Simulation summary

According to DFT (LDA), the Ti<sub>3</sub>MoAl<sub>2</sub>(10-10) surface [P-3m1] (11.6 Å thin film) has a density of states within about 0.2 eV of the Fermi energy of 0.758 states/eV per atom.

According to WC, the (101) surface of CaCu4Zn2 [I4/mmm] (3.9 Å film) (remark: doubtful: the k-mesh, or the interpolation on it, may be too coarse) has a density of states within about 0.2 eV of the Fermi energy of 0.323 states/eV per atom.

According to optPBE-vdW, the LaYInGa(1 1 0) surface [P4mm] (7.8 Å thin film) has a density of states within about 0.2 eV of the Fermi energy of 1.225 states/eV per atom.

According to hybrid DFT (HSE06), the (110) surface of Sc4AuGa3 [P4/mmm] (4.7 Å film) has a density of states within about 0.2 eV of the Fermi energy of 0.798 states/eV per atom.

According to vdW-DF3-opt1, the VPt<sub>3</sub>Zn<sub>2</sub>(1 0 1) surface [P4/mmm] (10.7 Å thin film) has a density of states within about 0.2 eV of the Fermi energy of 0.551 states/eV per atom.

At the hybrid DFT (HSE06) level, the (10-10) surface of ZrIrP [P-62m] (22.1 Å film) shows a density of states within about 0.2 eV of the Fermi energy of 0.359 states/eV per atom.

At the DFT-PBEsol level, the YSc<sub>3</sub>Ni<sub>4</sub>(10-10) surface [R-3m] (6.4 Å thin film) shows a density of states within about 0.2 eV of the Fermi energy of 0.831 states/eV per atom.

At the vdW-DF-cx level, Cu3Au-type ZrPt<sub>3</sub> shows a density of states within about 0.2 eV of the Fermi energy of 0.181 states/eV per atom and an average electron speed at the Fermi level of 3.652 10⁵ m/s.

According to DFT-PBEsol, the Cd<sub>5</sub>HgO<sub>6</sub>(0 1 0) surface [C2/m] (5.0 Å thin film) has a density of states within about 0.2 eV of the Fermi energy of 0.312 states/eV per atom.

According to HISS, the Mn<sub>2</sub>IrSi(1 1 0) surface [F-43m] (4.1 Å thin film) has a density of states within about 0.2 eV of the Fermi energy of 0.268 states/eV per atom, a near-E<sub>F</sub> spin polarization of 53.82 % and a max. atomic spin moment m<sub>s</sub> of 4.432 μB.

According to PBEsol+SOC, the TaNbMoMn(1 1 0) surface [P4mm] (6.6 Å thin film) has a density of states within about 0.2 eV of the Fermi energy of 1.035 states/eV per atom, a max. atomic spin moment m<sub>s</sub> of 2.649 μB and a highest atom-resolved orbital moment m<sub>L</sub> in absolute value of 0.026 μB.

At the DFT-PBEsol level, the BaAg<sub>3</sub>Sb<sub>2</sub>(1 1 0) surface [C2/m] (4.4 Å thin film) shows a density of states within about 0.2 eV of the Fermi energy of 0.079 states/eV per atom.

At the r²SCAN+D3(BJ)-ATM level, Ir<sub>2</sub>PdSn<sub>4</sub> [R-3m] shows a density of states within about 0.2 eV of the Fermi energy of 0.400 states/eV per atom.

At the HSE12 level, the (10-10) surface of Ta2RuN3 [P-62m] (8.9 Å film) shows a density of states within about 0.2 eV of the Fermi energy of 0.246 states/eV per atom.

At the mTASK level, Ti<sub>4</sub>AuZn [P4/mmm] shows a density of states within about 0.2 eV of the Fermi energy of 0.532 states/eV per atom.

At the DFT-PBEsol level, HfTiSi [P4/nmm] shows a density of states within about 0.2 eV of the Fermi energy of 0.797 states/eV per atom, a G<sub>VRH</sub> of 69.53 GPa, a Young's modulus (Voigt–Reuss–Hill average) of 180.3 GPa, a second-order elastic constant C<sub>11</sub> of 186.0 GPa, a second-order elastic constant C<sub>12</sub> of 141.8 GPa and a second-order elastic constant C<sub>13</sub> of 93.00 GPa.

According to DFT (r2SCAN), BaRuIrAs2 [I-4m2] has a density of states within about 0.2 eV of the Fermi energy of 0.412 states/eV per atom.

According to DFT-PBEsol, the BaLa<sub>2</sub>Co(11-20) surface [R-3m] (8.1 Å thin film) has a density of states within about 0.2 eV of the Fermi energy of 1.415 states/eV per atom.

According to r²SCAN+SOC, HfTaW2Si2 [Fmm2] has a density of states within about 0.2 eV of the Fermi energy of 0.661 states/eV per atom.

At the DFT-PBEsol level, the TaNb<sub>2</sub>WC<sub>4</sub>(11-20) surface [R3m] (7.8 Å thin film) shows a density of states within about 0.2 eV of the Fermi energy of 0.503 states/eV per atom.

At the r²SCAN+SOC level, the (100) surface of BaNiGe [Pnma] (11.7 Å film) shows a density of states within about 0.2 eV of the Fermi energy of 0.746 states/eV per atom.

According to DFT-PBEsol, the (100) surface of Sr2Ir2Sn [C2/c] (9.9 Å film) has a density of states within about 0.2 eV of the Fermi energy of 0.827 states/eV per atom.

At the BEEF-vdW level, the CuGaAl(1 0 0) surface [P4/nmm] (22.4 Å thin film) shows a density of states within about 0.2 eV of the Fermi energy of 0.353 states/eV per atom.

At the DFT (r2SCAN) level, the (10-11) surface of Sc4Ir2Si [R-3m] (15.4 Å film) shows a density of states within about 0.2 eV of the Fermi energy of 0.616 states/eV per atom.

At the hybrid DFT (HSE06) level, the HgTl(1 1 0) surface [Pm-3m] (13.3 Å thin film) shows a density of states within about 0.2 eV of the Fermi energy of 0.404 states/eV per atom.

According to optPBE-vdW, the CuPtSb(1 1 0) surface [Cmce] (9.8 Å thin film) has a density of states within about 0.2 eV of the Fermi energy of 0.438 states/eV per atom.

At the HSE06+D3(BJ) level, an atomically thin sheet of Ti<sub>2</sub>PSe<sub>2</sub> [R-3m] (3-layer-thick film) shows a density of states within about 0.2 eV of the Fermi energy of 0.325 states/eV per atom.

At the HSEsol level, the (10-11) surface of hcp Ru [P63/mmc] (6.1 Å film) shows a density of states within about 0.2 eV of the Fermi energy of 1.079 states/eV per atom.

At the hybrid DFT (HSE06) level, a slab cut parallel to the (100) plane of Ca<sub>2</sub>Ni<sub>2</sub>Ge (roughly 9 angstroms thick, using the ordered phase's crystallographic axes, outermost calcium atoms replaced by barium) shows a density of states within about 0.2 eV of the Fermi energy of 0.510 states/eV per atom.

At the DFT-PBEsol level, the Sc<sub>3</sub>PdAl<sub>3</sub>Si<sub>2</sub>(10-10) surface [P-62m] (11.4 Å thin film) shows a density of states within about 0.2 eV of the Fermi energy of 0.337 states/eV per atom.

According to hybrid DFT (HSE06), the LaY<sub>2</sub>Ni<sub>4</sub>Zn<sub>2</sub>(0 1 0) surface [C2/m] (6.2 Å thin film) has a density of states within about 0.2 eV of the Fermi energy of 0.510 states/eV per atom.

According to DFT (r2SCAN), a slab cut parallel to the (100) plane of Ti<sub>2</sub>Pt (thickness of about 8 Å, with substitution of the outermost Pt by Ag) has a density of states within about 0.2 eV of the Fermi energy of 1.186 states/eV per atom.